## V2NaKN4 (space group I-4, no. 82)
r2SCAN+rVV10 results
computed least direct gap: 1.53 eV